Li2GeSe3 (P21/c) by r2SCAN+rVV10 => energy of formation -0.86 eV per atom
IrAl3Sc2Ba6O15 (P-6m2) by DFT-r2SCAN => energy of formation -3.08 eV per atom